Computed values

DFT (r2SCAN) predicts that Cu2InSn (Cmmm) has a density of states within about 0.2 eV of the Fermi level of 0.317 states/eV per atom and a mean Fermi velocity of 11.07 10⁵ m/s. DFT (PBEsol) predicts that orthorhombic Al3PtTi2 (Cmmm) has a density of states within about 0.2 eV of the Fermi level of 0.684 states/eV per atom. DFT (LDA) predicts that W2GaC (P63/mmc) (on the lattice of Cr2GaC) has a density of states within about 0.2 eV of the Fermi level of 0.459 states/eV per atom. hybrid DFT (HSE06) gives orthorhombic In2Se (Fmm2) a density of states within about 0.2 eV of the Fermi level of 0.269 states/eV per atom and a mean Fermi velocity of 7.939 10⁵ m/s. hybrid DFT (HSE06) gives trigonal Zn2Rh3Sb (P-3m1) (uniaxial [11-20] strain of -2.4%) a density of states within about 0.2 eV of the Fermi level of 0.247 states/eV per atom. DFT (r2SCAN) predicts that rhombohedral NiRh3 (R-3m) has a density of states within about 0.2 eV of the Fermi level of 1.286 states/eV per atom, a mean Fermi velocity of 4.270 10⁵ m/s, a spin polarisation near the Fermi level of -12.94 % and a largest spin moment on one atom of 0.792 μB. HSE03 gives orthorhombic Ni5Co (Amm2) a density of states within about 0.2 eV of the Fermi level of 0.423 states/eV per atom, a spin polarisation near the Fermi level of -49.71 % and a largest spin moment on one atom of 2.162 μB. DFT (PBEsol) gives trigonal Nb5ZrC4 (P3m1) a density of states within about 0.2 eV of the Fermi level of 0.603 states/eV per atom. DFT (PBEsol) predicts that monoclinic AlPdF6 (C2/m) (at the lattice parameters of PdInF6) (remark: doubtful: the average over energy may be far from the value at the Fermi level itself, and can even change the other way) has a density of states within about 0.2 eV of the Fermi level of 0.668 states/eV per atom. DFT (PBEsol) gives tetragonal AlLaO (P4/nmm) ((001) plane strained biaxially by +2%, remaining dimensions unchanged) a density of states within about 0.2 eV of the Fermi level of 0.544 states/eV per atom, an energy relative to the unstrained cell of 6.890 meV/atom and a mean in-plane stress, positive in tension of 2.506 GPa. MVS predicts that tetragonal Ir3MoTa4 (I4/mmm) has a density of states within about 0.2 eV of the Fermi level of 0.844 states/eV per atom. r2SCAN+SOC gives hexagonal SnTa4C2As (P-6m2) a density of states within about 0.2 eV of the Fermi level of 0.357 states/eV per atom. r2SCAN+D3(BJ) predicts that trigonal Sn2NbSSe5 (P3m1) has a density of states within about 0.2 eV of the Fermi level of 0.275 states/eV per atom. GAM predicts that monoclinic Ni4CuCo3 (P2/m) has a density of states within about 0.2 eV of the Fermi level of 1.129 states/eV per atom, a spin polarisation near the Fermi level of -74.88 % and a largest spin moment on one atom of 1.856 μB. DFT (PBEsol) gives Rh3Ni3Cu (Cm) a density of states within about 0.2 eV of the Fermi level of 1.583 states/eV per atom, a spin polarisation near the Fermi level of -20.07 % and a largest spin moment on one atom of 0.626 μB. HISS+SOC predicts that tetragonal V3Cr (P4/nmm) has a density of states within about 0.2 eV of the Fermi level of 0.885 states/eV per atom.